r2SCAN+D3(BJ) predicts that Bi_Sn in MoSnS4 (P-6m2) (1 of 4 replaced) has a lattice parameter along the a axis of 3.393 angstrom, a lattice parameter c of 12.22 angstrom, a doped-site bond distance d_avg, averaged over the 6 nearest neighbours of 2.649 angstrom and a lattice volume change on a per-atom basis of 1.351 %.
LDA predicts that Fe_Pt in K2PtS2 (C2/m) (1 of 7 replaced) has a calculated max. energy gap near EF of 0.381 eV and a calculated energy separation between the highest filled and lowest empty states of 0.381 eV.
revTPSS predicts that a (11-20)-oriented surface of wurtzite magnesium selenide (P63mc) (6.3 Å slab) has a calculated smallest direct gap of 3.125 eV. Experimentally, bulk MgSe (zinc blende, F-43m) has a band gap of 4.05 eV (300 K).
HSE predicts that Nb_Ti (site 5 of 6) in Ti3N2O3 (Cm) (x_Nb = 16.7%) has a calculated max. energy gap near EF of 2.424 eV and a calculated energy separation between the highest filled and lowest empty states of 0.000 eV.
Stillinger-Weber (force field) gives ZnCd3Te4 (P-43m) a cell volume per atom of 32.5 Å³/atom.
GGA-PBEsol predicts that a (101)-oriented surface of RhPb2 (I4/mcm) (8.8 Å slab) has an E_surf of 0.72 J/m².
GGA-PBEsol predicts that Zr2SnGeO8 (I-42m) has a harmonic mean of the directional hole effective masses of 2.028 m_e and a frequency of the highest optical mode at Γ in the computed cell of 706.6 1/cm.
HSE06@PBE gives a two-dimensional (2D) nanosheet of lead(II) bromide (PbBr2) a calculated electronic band gap of 3.54 eV.
MACE-MPA-0 (machine-learned potential) gives InGaAl2O6 (Cm) a B0 of 152 GPa.
WC predicts that Mg2Zn3Cd3O8 (Pm) has a harmonic mean of the directional hole effective masses of 0.419 m_e and an energy of mixing ΔE_mix (reference states: MgZn3O4 and MgCd3O4, both in space group Pm) of 19.32 meV/atom.
GGA-PBE gives a (100)-oriented surface of HfTiB2 (Pmn21) (6.2 Å slab) a WF of 3.79 eV.
HSE gives a (010)-oriented surface of TiSiN2O (Cc) (5.8 Å slab) an ionisation energy of 6.07 eV.